First-principles data

[r²SCAN] Fe3PtNi4 in R-3m, neutral nickel vacancy defect (next to 6 Fe and 6 Ni), 32 atoms/cell: mean radial displacement of the defect's first coordination shell (positive outward) = -0.009 Å, maximum atomic displacement in the host lattice = 0.049 Å
[HISS] Sb3AsSe6 in P21/m, sheet, 1 layer: electron band mass = 0.51 m0
[LDA] CaTlSCl in R3m: electron band mass = 1.20 m0
[HSEsol] FePt2 in P6_3/mmc, (11-20) facet, d_slab = 8.6 Å: vacuum work function = 5.17 eV
[vdW-DF-cx] MgSc3In in Cmcm, (001) facet, d_slab = 9.3 Å (remark: doubtful: it includes the strain energy of another functional's geometry): surface energy per unit area = 1.38 J/m2
[GGA-PBEsol] Hf4MnFe3 in P4/mmm, (110) facet, d_slab = 11.0 Å: net spin moment = 0.32 μB per atom
[LDA] Hf2TaIr5 in Pbam: density of electronic states g(E) within roughly 0.4 eV on either side of the Fermi level = 0.482 states/eV per atom
[r²SCAN+D3(BJ)] Te3As4 in R-3m, neutral arsenic vacancy defect (6-fold site), 49 atoms/cell: mean radial displacement of the defect's first coordination shell (positive outward) = -0.072 Å, maximum atomic displacement in the host lattice = 0.226 Å